First-principles data

crystal, space group, case, theory, result
LaYPS, R3m, -, r2SCAN, unit-cell parameter a 4.088 angstrom; unit-cell edge length c 20.17 angstrom
PtNi₂Al₃, P4/mmm, "Cd(Al) defect (14-fold site), 1/12 substitution", r2SCAN, "unit-cell parameter a 2.950 angstrom; unit-cell edge length c 8.886 angstrom; ⟨d_NN⟩ (dopant site, 14-fold coordination) 2.749 angstrom; per-atom volume change ΔV/V_0 2.005 %"
Hf₂Zr₂VSe₁₀, C2/m, -, r²SCAN+D3(BJ), unit-cell parameter a 32.00 angstrom; unit cell dimension b 3.732 angstrom; unit-cell edge length c 6.088 angstrom; volumetric mass density 6.303 g/cm^3; mean NN distance 2.615 angstrom; cell angle beta (conventional cell) 90.16 °
bridgmanite (magnesium metasilicate), Pnma, "Hf(Mg) defect, 1/8 substitution", PBEsol, "unit-cell parameter a 5.033 angstrom; unit cell dimension b 6.982 angstrom; unit-cell edge length c 4.862 angstrom; ⟨d_NN⟩ (dopant site, 8-fold coordination) 2.218 angstrom; per-atom volume change ΔV/V_0 4.322 %"
MgAuZn2, I4/mmm, -, r2SCAN, unit-cell parameter a 4.025 angstrom; unit-cell edge length c 7.737 angstrom; volumetric mass density 9.329 g/cm^3; mean NN distance 2.791 angstrom; minimum nearest-neighbour distance 2.791 angstrom
CaZnSi, P6₃/mmc, "Sn(Si) defect, doped with 12.5% tin", r2SCAN, "unit-cell parameter a 4.237 angstrom; unit-cell edge length c 8.322 angstrom; ⟨d_NN⟩ (dopant site, 3-fold coordination) 2.568 angstrom; per-atom volume change ΔV/V_0 2.459 %"
NbBr₂I₂, Immm, "S(Br) defect, 1/12 substitution", r²SCAN+D3(BJ), unit-cell parameter a 7.687 angstrom; unit cell dimension b 8.573 angstrom; unit-cell edge length c 9.938 angstrom; mean nearest-neighbor distance d_NN of the dopant site 2.159 angstrom; per-atom volume change ΔV/V_0 -0.344 %
Ga2SeTe2, Cm, "Hg substituting for Ga (next to 1 Se and 3 Te), 1 in 12", r2SCAN, "unit-cell parameter a 13.79 angstrom; unit cell dimension b 4.006 angstrom; unit-cell edge length c 5.993 angstrom; ⟨d_NN⟩ (dopant site, 4-fold coordination) 2.765 angstrom; per-atom volume change ΔV/V_0 0.707 %"
CdHgSeTe, P3m1, -, r2SCAN, unit-cell parameter a 4.504 angstrom; unit-cell edge length c 22.01 angstrom
InGa₃Sb₄, Pm, -, r2SCAN, unit-cell parameter a 7.252 angstrom; unit cell dimension b 4.394 angstrom; unit-cell edge length c 7.628 angstrom
hexagonal ZrO, P-62m, "Pt substituting for Zr (6-fold site), 1 in 27", r2SCAN, "unit-cell parameter a 5.312 angstrom; unit-cell edge length c 3.196 angstrom; ⟨d_NN⟩ (dopant site, 6-fold coordination) 2.579 angstrom; per-atom volume change ΔV/V_0 1.142 %"
Zr₁₀AlSnSb₄, I422, "Cd(Sb) defect, doped with 25% cadmium", r2SCAN, "unit-cell parameter a 11.20 angstrom; unit-cell edge length c 5.592 angstrom; ⟨d_NN⟩ (dopant site, 10-fold coordination) 3.075 angstrom; per-atom volume change ΔV/V_0 0.071 %"
In₂Ga₄Te₅Se, -, "Sb(Te) defect (site 3 of 5) in a sheet, 1/15 substitution", r2SCAN, "unit-cell parameter a 4.102 angstrom; unit cell dimension b 24.11 angstrom; height difference Δz between the highest and lowest atoms 5.408 angstrom; ⟨d_NN⟩ (dopant site, 3-fold coordination) 2.835 angstrom; relative change in area per atom -0.980 %"
La₃YO₆, R3̄, -, r2SCAN, unit-cell parameter a 10.14 angstrom; unit-cell edge length c 11.79 angstrom
2H-tungsten ditelluride, -, "Ge(Te) defect, 1/16 substitution", r²SCAN+rVV10, "unit-cell parameter a 3.553 angstrom; unit-cell edge length c 14.08 angstrom; ⟨d_NN⟩ (dopant site, 3-fold coordination) 2.492 angstrom; per-atom volume change ΔV/V_0 -0.128 %"
Au₂AgIn₂Sn, P4̄m2, -, r2SCAN, unit-cell parameter a 4.680 angstrom; unit-cell edge length c 6.343 angstrom; volumetric mass density 10.16 g/cm^3; mean NN distance 2.825 angstrom; mean Au–neighbor distance (8 nearest neighbors) 2.827 angstrom
BaHfSe₃, Cmcm, -, r2SCAN, unit-cell parameter a 5.195 angstrom; unit cell dimension b 21.76 angstrom; unit-cell edge length c 5.249 angstrom
Ge₄Si₂₇As, Cm, -, r2SCAN, unit-cell parameter a 12.72 angstrom; unit cell dimension b 15.41 angstrom; unit-cell edge length c 9.233 angstrom
Y₃Zn₉Al₂, C2/m, "Ge(Al) defect, 1/4 substitution", r2SCAN, "unit-cell parameter a 13.16 angstrom; unit cell dimension b 9.475 angstrom; unit-cell edge length c 4.208 angstrom; ⟨d_NN⟩ (dopant site, 8-fold coordination) 2.765 angstrom; per-atom volume change ΔV/V_0 0.248 %"
Hf4S3Se5, P3m1, "Sb substituting for Se (site 4 of 5), 1 in 20", r²SCAN+D3(BJ), "unit-cell parameter a 3.703 angstrom; unit-cell edge length c 24.51 angstrom; ⟨d_NN⟩ (dopant site, 3-fold coordination) 2.909 angstrom; per-atom volume change ΔV/V_0 0.459 %"
Ga₄P₃As, P222₁, -, r2SCAN, unit-cell parameter a 5.508 angstrom; unit cell dimension b 10.99 angstrom; unit-cell edge length c 5.507 angstrom
Sc₄Au₃Sn, R3̄m, "Al(Sn) defect, 1/4 substitution", r2SCAN, "unit-cell parameter a 4.850 angstrom; unit-cell edge length c 23.59 angstrom; ⟨d_NN⟩ (dopant site, 14-fold coordination) 3.077 angstrom; per-atom volume change ΔV/V_0 -1.848 %"
HfZrO, P21/c, "Nb substituting for Zr, 1 in 8", r2SCAN, "unit-cell parameter a 5.534 angstrom; unit cell dimension b 5.146 angstrom; unit-cell edge length c 6.490 angstrom; ⟨d_NN⟩ (dopant site, 3-fold coordination) 2.261 angstrom; per-atom volume change ΔV/V_0 -1.079 %"
BaZnP, -, "(010) film, ~12 Å thick, indexed on the ordered crystal's axes", PBEsol, unit-cell parameter a 6.656 angstrom; unit cell dimension b 11.39 angstrom; mean NN distance 2.647 angstrom; height difference Δz between the highest and lowest atoms 10.65 angstrom
Mo₂AsS₂, P2₁/m, -, r2SCAN, unit-cell parameter a 6.324 angstrom; unit cell dimension b 3.200 angstrom; unit-cell edge length c 8.763 angstrom; volumetric mass density 6.368 g/cm^3; mean NN distance 2.419 angstrom; cell angle beta (conventional cell) 103.3 °
Pd3V2S8, -, "P substituting for S (3-fold site) in a sheet, 12.5% P", PBEsol, unit-cell parameter a 7.109 angstrom; height difference Δz between the highest and lowest atoms 7.777 angstrom; relative change in area per atom -0.679 %
MnNiS₄, -, "As(S) defect (next to 1 Mn and 2 Ni) in a sheet, 1/24 substitution", r2SCAN, "unit-cell parameter a 3.340 angstrom; unit cell dimension b 5.726 angstrom; height difference Δz between the highest and lowest atoms 2.673 angstrom; ⟨d_NN⟩ (dopant site, 3-fold coordination) 2.412 angstrom; relative change in area per atom -0.508 %"
aluminum diboride, P6/mmm, "Zr(Al) defect, 1/18 substitution", r2SCAN, "unit-cell parameter a 2.995 angstrom; unit-cell edge length c 3.322 angstrom; ⟨d_NN⟩ (dopant site, 12-fold coordination) 2.473 angstrom; per-atom volume change ΔV/V_0 1.765 %"
SiSbSe3, -, sheet, r2SCAN, unit-cell parameter a 6.725 angstrom; height difference Δz between the highest and lowest atoms 3.677 angstrom
Ca2Cu3O5, Cmmm, "Ag substituting for Ca, 1 in 8", r2SCAN, "unit-cell parameter a 3.835 angstrom; unit cell dimension b 19.05 angstrom; unit-cell edge length c 3.222 angstrom; ⟨d_NN⟩ (dopant site, 8-fold coordination) 2.615 angstrom; per-atom volume change ΔV/V_0 0.362 %"
V₂PtSi₂, P4/mbm, -, r2SCAN, unit-cell parameter a 6.195 angstrom; unit-cell edge length c 3.484 angstrom; volumetric mass density 8.773 g/cm^3; mean NN distance 2.398 angstrom; minimum nearest-neighbour distance 2.301 angstrom
TbCu₄In, F4̄3m, "Y(Tb) defect, 1/4 substitution", PBEsol, "unit-cell parameter a 7.132 angstrom; ⟨d_NN⟩ (dopant site, 16-fold coordination) 2.990 angstrom; per-atom volume change ΔV/V_0 -0.054 %"